PbGa2O4 (space group Ama2) by DFT-r2SCAN => one-dimensional rms displacement of Pb atoms at 0 K 0.036 Å, one-dimensional rms displacement of Ga atoms at 0 K 0.039 Å, one-dimensional rms displacement of O atoms at 0 K 0.062 Å
Ag2 Hg1 S1 Sn1 Te3 (space group #8) by r2SCAN+rVV10 => one-dimensional rms displacement of Ag atoms at 0 K 0.057 Å, one-dimensional rms displacement of Hg atoms at 0 K 0.049 Å, one-dimensional rms displacement of Sn atoms at 0 K 0.042 Å, one-dimensional rms displacement of Te atoms at 0 K 0.044 Å, one-dimensional rms displacement of S atoms at 0 K 0.056 Å
NbP2O7 (space group P21) by DFT-r2SCAN => one-dimensional rms displacement of Nb atoms at 0 K 0.034 Å, one-dimensional rms displacement of P atoms at 0 K 0.042 Å, one-dimensional rms displacement of O atoms at 0 K 0.061 Å
Bi1 Ca1 O3 (space group #146) by DFT-r2SCAN => one-dimensional rms displacement of Ca atoms at 0 K 0.048 Å, one-dimensional rms displacement of Bi atoms at 0 K 0.029 Å
Ag2 F8 Sr1 (space group #97) by DFT-r2SCAN => one-dimensional rms displacement of Ag atoms at 0 K 0.042 Å, one-dimensional rms displacement of Sr atoms at 0 K 0.044 Å, one-dimensional rms displacement of F atoms at 0 K 0.074 Å
ZnIn2Te3S (space group P1) by r2SCAN+rVV10 => one-dimensional rms displacement of Zn atoms at 0 K 0.051 Å, one-dimensional rms displacement of In atoms at 0 K 0.043 Å, one-dimensional rms displacement of Te atoms at 0 K 0.042 Å, one-dimensional rms displacement of S atoms at 0 K 0.055 Å
In2 Ni1 Se4 (space group #1) by r2SCAN+rVV10 => one-dimensional rms displacement of Ni atoms at 0 K 0.049 Å, one-dimensional rms displacement of In atoms at 0 K 0.043 Å, one-dimensional rms displacement of Se atoms at 0 K 0.046 Å
BaAg2SiS4 (space group I222) by DFT-r2SCAN => one-dimensional rms displacement of Ag atoms at 0 K 0.056 Å, one-dimensional rms displacement of Ba atoms at 0 K 0.042 Å, one-dimensional rms displacement of Si atoms at 0 K 0.049 Å, one-dimensional rms displacement of S atoms at 0 K 0.055 Å
Bi1 Fe2 In1 O6 (space group #146) by r2SCAN+U => one-dimensional rms displacement of Bi atoms at 0 K 0.031 Å, one-dimensional rms displacement of Fe atoms at 0 K 0.039 Å, one-dimensional rms displacement of In atoms at 0 K 0.033 Å, one-dimensional rms displacement of O atoms at 0 K 0.056 Å
F6 In1 Sc1 Zn1 (space group #149) by DFT-r2SCAN => one-dimensional rms displacement of Zn atoms at 0 K 0.050 Å, one-dimensional rms displacement of Sc atoms at 0 K 0.050 Å, one-dimensional rms displacement of In atoms at 0 K 0.059 Å, one-dimensional rms displacement of F atoms at 0 K 0.074 Å
Pd3 Se2 (space group #155) by DFT-r2SCAN => one-dimensional rms displacement of Pd atoms at 0 K 0.038 Å, one-dimensional rms displacement of Se atoms at 0 K 0.040 Å